{"formula": "monoclinic Sc₃In₂N₅", "sg": "No. 12", "xc": "GGA-PBE", "lowest optical-branch frequency at the BZ center (negative for an imaginary mode) [cm-1]": 140.0, "one-third of the trace of the high-frequency dielectric tensor": 9.679}
{"formula": "Mo2CSi", "sg": "R-3m", "xc": "PET-OMat-S (machine-learned potential)", "lowest optical-branch frequency at the BZ center (negative for an imaginary mode) [cm-1]": 86.88}
{"formula": "tetragonal MnNiAg₂", "sg": "No. 123", "xc": "LDA", "lowest optical-branch frequency at the BZ center (negative for an imaginary mode) [cm-1]": 124.8}
{"formula": "orthorhombic ScCrGe₂", "sg": "No. 63", "xc": "PET-OMat-S (machine-learned potential)", "lowest optical-branch frequency at the BZ center (negative for an imaginary mode) [cm-1]": -46.97}
{"formula": "Pb4HgS4Se", "sg": "Cm", "xc": "PET-OMat-S (machine-learned potential)", "lowest optical-branch frequency at the BZ center (negative for an imaginary mode) [cm-1]": 28.45}
{"formula": "cubic Ag2O", "sg": "Pn-3m", "xc": "GGA-PBE", "lowest optical-branch frequency at the BZ center (negative for an imaginary mode) [cm-1]": 36.92}
{"formula": "trigonal TiOS", "sg": "No. 156", "xc": "rev-vdW-DF2", "lowest optical-branch frequency at the BZ center (negative for an imaginary mode) [cm-1]": 217.8}
{"formula": "trigonal SnSi₅C₆", "sg": "No. 156", "xc": "GFN1-xTB (tight binding)", "lowest optical-branch frequency at the BZ center (negative for an imaginary mode) [cm-1]": 79.39}
{"formula": "MnFe2Ni9", "sg": "P4/mmm", "xc": "PET-OMat-S (machine-learned potential)", "lowest optical-branch frequency at the BZ center (negative for an imaginary mode) [cm-1]": 113.1}
{"formula": "orthorhombic Ga₄As₃Sb", "sg": "No. 38", "xc": "WC", "lowest optical-branch frequency at the BZ center (negative for an imaginary mode) [cm-1]": 46.93}
{"formula": "monoclinic SnSiO₄", "sg": "No. 5", "xc": "MACE-MPA-0 (machine-learned potential)", "lowest optical-branch frequency at the BZ center (negative for an imaginary mode) [cm-1]": 45.12}
{"formula": "tetragonal GaAlSb₂", "sg": "No. 115", "case": "biaxial ε∥ = -1%, (001) plane", "xc": "RPBE", "lowest optical-branch frequency at the BZ center (negative for an imaginary mode) [cm-1]": 61.18}
{"formula": "hexagonal LaNiAg", "sg": "No. 189", "xc": "GGA-PBE", "lowest optical-branch frequency at the BZ center (negative for an imaginary mode) [cm-1]": 77.42}
{"formula": "hcp Ag", "sg": "P63/mmc", "case": "+2.4% biaxial strain in the (10-10) plane, other dimensions held", "xc": "GGA-PBEsol", "lowest optical-branch frequency at the BZ center (negative for an imaginary mode) [cm-1]": 61.25}
{"formula": "tetragonal Mg₂CdZnSe₄", "sg": "No. 99", "xc": "GGA-PBE", "lowest optical-branch frequency at the BZ center (negative for an imaginary mode) [cm-1]": -70.36}
{"formula": "monoclinic AuCu₃Sn₄", "sg": "No. 12", "xc": "MACE-MPA-0 (machine-learned potential)", "lowest optical-branch frequency at the BZ center (negative for an imaginary mode) [cm-1]": 45.98}
{"formula": "trigonal Ga₂PAs", "sg": "No. 156", "xc": "GGA-PBEsol", "lowest optical-branch frequency at the BZ center (negative for an imaginary mode) [cm-1]": 63.70}
{"formula": "hexagonal InGaSSe", "sg": "No. 187", "case": "biaxial ε∥ = +1.5%, (0001) plane", "xc": "PBE+D3(BJ)", "lowest optical-branch frequency at the BZ center (negative for an imaginary mode) [cm-1]": 20.84}
{"formula": "orthorhombic B₄N₂PAs", "sg": "No. 44", "xc": "PBE+D3(BJ)", "lowest optical-branch frequency at the BZ center (negative for an imaginary mode) [cm-1]": -282.3}
{"formula": "cubic CaLaTa₂O₆", "sg": "No. 225", "xc": "MACE-MPA-0 (machine-learned potential)", "lowest optical-branch frequency at the BZ center (negative for an imaginary mode) [cm-1]": -173.2}
{"formula": "tetragonal CaSrSn₂O₆", "sg": "No. 121", "xc": "GGA-PBE", "lowest optical-branch frequency at the BZ center (negative for an imaginary mode) [cm-1]": -141.6}
{"formula": "γ-copper(I) iodide", "sg": "No. 216", "case": "biaxial ε∥ = -2.25%, (111) plane", "xc": "GGA-PBEsol", "lowest optical-branch frequency at the BZ center (negative for an imaginary mode) [cm-1]": 153.2}
{"formula": "ZnCNi3", "sg": "Pm-3m", "xc": "GGA-PBEsol", "lowest optical-branch frequency at the BZ center (negative for an imaginary mode) [cm-1]": 148.4}
{"formula": "orthorhombic MoCoNiSi₆", "sg": "No. 44", "xc": "PET-OMat-S (machine-learned potential)", "lowest optical-branch frequency at the BZ center (negative for an imaginary mode) [cm-1]": 116.5}
{"formula": "trigonal zirconium ditelluride", "sg": "No. 164", "case": "+2% equibiaxial strain in (0001), other strain components zero", "xc": "PBE+D3(BJ)", "lowest optical-branch frequency at the BZ center (negative for an imaginary mode) [cm-1]": 100.7}
{"formula": "tetragonal MgHgI₄", "sg": "No. 115", "xc": "PBE+D3(BJ)", "lowest optical-branch frequency at the BZ center (negative for an imaginary mode) [cm-1]": 15.58, "one-third of the trace of the high-frequency dielectric tensor": 4.689, "isotropically averaged refractive index n(λ → ∞)": 2.165}
{"formula": "gamma''-iron mononitride", "case": "+1.6% uniaxial deformation along [110]", "xc": "GGA-PBEsol", "lowest optical-branch frequency at the BZ center (negative for an imaginary mode) [cm-1]": 637.9}
{"formula": "tetragonal copper(I) sulfide", "case": "+1% strain along [110], no Poisson relaxation", "xc": "r²SCAN", "lowest optical-branch frequency at the BZ center (negative for an imaginary mode) [cm-1]": 51.91}
{"formula": "trigonal NiMo₂", "sg": "No. 164", "xc": "SevenNet-0 (machine-learned potential)", "lowest optical-branch frequency at the BZ center (negative for an imaginary mode) [cm-1]": 53.34}
{"formula": "cubic Cs₂NiAuF₆", "sg": "No. 225", "xc": "CHGNet 0.3.0 (machine-learned potential)", "lowest optical-branch frequency at the BZ center (negative for an imaginary mode) [cm-1]": -51.91}
{"formula": "rhombohedral potassium niobate", "sg": "No. 160", "case": "+1% strain along [112̄0], no Poisson relaxation", "xc": "GGA-PBE", "lowest optical-branch frequency at the BZ center (negative for an imaginary mode) [cm-1]": 165.9, "one-third of the trace of the high-frequency dielectric tensor": 5.046, "isotropically averaged refractive index n(λ → ∞)": 2.246, "experiment": "unstrained KNbO3 (Amm2): electronic permittivity = 4.5 (single crystal, at 1060 nm, square of refractive index at 1.06 um), refractive index = 2.3"}
{"formula": "defect chalcopyrite mercury indium selenide", "xc": "GGA-PBE", "lowest optical-branch frequency at the BZ center (negative for an imaginary mode) [cm-1]": 43.17}